Computed values

crystal & case & functional & remark & result \\
\hline
(0001) surface of β-Si$_{3}$N$_{4}$ with NH$_{2}$ and NH coverages of 6.0 and 6.0 nm⁻² & Al atom (in AlClH2N; bonded to N and Cl, and to 3 N of the surface) of the adsorbed product of the step N-AlMeCl* + NH3 → N-AlCl(NH2)* + CH4 (earlier: AlMe2Cl monomer binds at N-H and loses Me as CH4), θ = 0.67 nm⁻² & PBEsol ΔSCF on r2SCAN+rVV10 geometries & not checked against measurements; the product may have lower forms & core-level Al 2p3/2 binding-energy shift (relative to Al bonded to 2 C and Cl in gaseous AlMe2Cl) -2.97 eV \\
clean α-Al$_{2}$O$_{3}$(0001) surface & surface Al atom (bonded to 3 O, and to S of the adsorbate; 0.3 Å above the adsorbate-free surface's top heavy atom) beside intact adsorbed H2S, θ = 0.73 nm⁻² & PBEsol ΔSCF on r2SCAN+rVV10 geometries & its lab check passed, but had no case like this; at best metastable, as a reacted form is lower & core-level Al 2p3/2 binding-energy shift (relative to the substrate's own line) 0.00 eV \\
clean NiAl(110) & Al atom (bonded to O and 2 C, and to Ni of the surface) of intact adsorbed AlMe2(OiPr), θ = 1.08 nm⁻² & r2SCAN ΔSCF on r2SCAN+rVV10 geometries & not checked against measurements & core-level Al 2p3/2 binding-energy shift (relative to Al bonded to O and 2 C in gaseous AlMe2(OiPr), after adding the adsorbate-free surface's work function) -2.18 eV; initial-state part of the Al 2p3/2 shift (relative to Al bonded to O and 2 C in gaseous AlMe2(OiPr), after adding the adsorbate-free surface's work function) 0.47 eV; final-state (screening) part of the Al 2p3/2 shift (relative to Al bonded to O and 2 C in gaseous AlMe2(OiPr), after adding the adsorbate-free surface's work function) -2.65 eV \\
clean RuAl(110) & surface Al atom (bonded to 6 Ru and 4 Al, and to Al of the adsorbate; 0.1 Å below the adsorbate-free surface's top heavy atom) beside intact adsorbed AlCl3, θ = 1.00 nm⁻² & PBEsol ΔSCF on r2SCAN+rVV10 geometries & its lab check passed, but had no case like this; at best metastable, as a reacted form is lower & core-level Al 2p3/2 binding-energy shift (relative to the substrate's own line) 0.25 eV \\
clean AlN(10$\bar{1}$0) & surface Al atom (bonded to 3 N, and to F of the adsorbate; 0.2 Å above the adsorbate-free surface's top heavy atom) beside reacted NF3 (split into N (on N) and 3 × F (on Al)), θ = 1.08 nm⁻² & PBEsol ΔSCF on r2SCAN+rVV10 geometries & its lab check passed, but had no case like this; other products may be lower & core-level Al 2p3/2 binding-energy shift (relative to the substrate's own line) -0.21 eV \\
(2×1)-reconstructed Si(100) surface with one Si–OH and one Si–H per dimer, all Si–OH on the same side of the row & Al atom (in C2H6Al; bonded to 2 C, and to 2 O of the surface) of reacted AlMe3 (split into C2H7AlO (with OH from the slab, on O) and CH3 (on Si)), θ = 0.85 nm⁻² & PBEsol ΔSCF on r2SCAN+rVV10 geometries & not checked against measurements; other products may be lower & core-level Al 2p3/2 binding-energy shift (relative to Al bonded to 3 C in gaseous AlMe3) -1.85 eV \\
amorphous SiO2 with 4.1 OH per nm² & Al atom (bonded to 4 O of the surface) of the adsorbed product of the step O-H* + (O)2AlCl* → (O)3Al* + HCl (earlier: AlCl3 monomer binds at O-H and loses Cl as HCl, then the grafted group loses Cl as HCl to another O-H), coverage 0.69 per nm² & HSE06 ΔSCF on r2SCAN+rVV10 geometries & not checked against measurements; one small patch, and a learned potential made the glass; the surface is metastable, as it has a lower form; the product may have lower forms & core-level Al 2p3/2 binding-energy shift (relative to Al bonded to 3 Cl in gaseous AlCl3) -1.45 eV \\
(111) surface of iridium with 25% of its fcc hollows occupied by oxygen in a 2×2 superstructure & Al atom (in AlCl2; bonded to 2 Cl, and to O and Ir of the surface) of reacted AlMeCl2 (split into AlCl2 (on Ir and O) and CH3 (on O)), θ = 0.98 nm⁻² & PBEsol ΔSCF on r2SCAN+rVV10 geometries & not checked against measurements; other products may be lower & core-level Al 2p3/2 binding-energy shift (relative to Al bonded to C and 2 Cl in gaseous AlMeCl2, after adding the adsorbate-free surface's work function) -2.46 eV \\